When a slab model of the (010) surface of TiPt2 (around 8 angstroms thick, outermost platinum swapped out for silver) is calculated with r2SCAN (remark: doubtful), the work function is 4.1 eV.
When the Cd_Cu defect (site 1 of 4) in Pt4PdCu7 (space group P-3m1) (with 14.3% cadmium) is calculated with PBEsol, the density of states within about 0.4 eV of the Fermi level is 0.466 states/eV per atom.
We ran HSE06+D3(BJ) on NbTeSe (space group Cm) (remark: doubtful: this method may have relaxed the cell to another structure than the given one) and found that its density of states within about 0.4 eV of the Fermi level is 0.423 states/eV per atom and its energy of mixing from NbSe2 and NbTe2 in the R3m structure is 9.878 meV/atom.
We ran PBEsol on a neutral P vacancy in SrCoZnP (space group P4/nmm) (32-atom cell, from the pure elements) and found that its formation energy is 3.6 eV.
When the neutral v_Mg defect (site 3 of 5) in ordered Mg7In0.5Ga0.5 (space group P4/mmm) (64-site supercell) is calculated with r2SCAN (remark: doubtful), the density of states within about 0.4 eV of the Fermi level is 0.350 states/eV per atom.
We ran rev-vdW-DF2 on the Nb_Ta defect (next to 8 Co and 4 Ru) in Ta2Ru3Co3 (space group P-4m2) (1 out of 8) and found that its density of states within about 0.4 eV of the Fermi level is 1.104 states/eV per atom.
When Cs2CaCl2IBr (space group Cmcm) is calculated with r2SCAN, the formation energy is -2.4 eV/atom.
We ran r²SCANh on the Ni_V defect (site 3 of 4) in SrV4O10 (space group P-1) (1 out of 8) (remark: doubtful) and found that its calculated widest gap near the Fermi level is 1.241 eV.